{"compound": "amorphous-phase Ta4N5", "system": "without spin", "method": "RPBE on rescaled r²SCAN cells", "remark": "not checked against measurements; a learned potential made the glass", "density [g/cm³]": 11.89}
{"compound": "tetragonal (P42/nmc) Hf0.25Zr0.75O2 with Ce on 3.12% of the cation sites", "system": "stress-free, one quasi-random Zr24Hf7CeO64 cell", "method": "r²SCAN+rVV10", "density [g/cm³]": 7.100, "effective polar phonon frequency [cm-1]": 196}